Computed values

crystal; space group; system; theory; net spin moment [μB per atom]
hexagonal iron telluride(10-10); No. 194; 10.7 Å thick; LDA; 1.06